Calculated properties

When Li3GdP2 (space group P-3m1) is calculated with r2SCAN, the mean atomic volume is 16 Å3/atom.

When wurtz-stannite CdLi₂GeS₄ is calculated with r2SCAN, the conduction-band effective mass is 0.31 mₑ.

When Co₂Fe₂SmB (space group Cmm2, No. 35) is calculated with r2SCAN, the ρ is 8.25 g/cm3, the energy relative to competing phases is 117 meV atom⁻¹ and the DOS(E_F) is 0.38 per eV per atom.

We ran PBE0 on Ti3GeO8 (space group P2/m) and found that its net magnetization is 0.0 μB per atom.

We ran r²SCAN+rVV10 on BiAcSe (space group I4/mmm, No. 139) and found that its theoretical VBM–CBM gap is 0.0 eV.

When BaGaF5 (space group P212121) is calculated with r²SCAN+rVV10, the theoretical VBM–CBM gap is 7.1 eV.

We ran r2SCAN on the Cu₂Hf₃Ge₃ (130) surface (space group Cmcm, No. 63) (remark: on (130), with the saddle 0.70 eV below the gas) and found that its r2SCAN H₂O(g) dissociative chemisorption barrier is 0.00 eV.

We ran r²SCAN+rVV10 on Ni₂BiTe₂ (space group P6₃/mmc, No. 194) and found that its shear modulus μ is 25 GPa and its E-modulus is 65 GPa.

We ran r2SCAN on Re₃Y₂Si₅ (space group P4/mnc, No. 128) and found that its mean atomic volume is 17 Å3/atom.

We ran HSE06 on BiInS2 (space group P21/m) and found that its E_f is -0.5 eV/atom.

We ran r²SCAN+rVV10 on TlNaS₃ (space group Cmc2₁, No. 36) and found that its minimum CB to CB+1 separation ΔE_min around the CBM is 0.76 eV, its electron effective mass in the lightest direction is 0.28 mₑ, its largest principal value of the conduction-band effective mass tensor is 2.90 mₑ, its abs(E_c↑ − E_c↓) is 0.00 eV, its energy separation to the next conduction band at the CBM is 0.92 eV and its smallest energy separation to the next band among states near the valence band maximum is 0.02 eV.

When PdZrSi (space group Pnma, No. 62) (nonmagnetic calculation) is calculated with r2SCAN, the E_f is -1.0 eV/atom.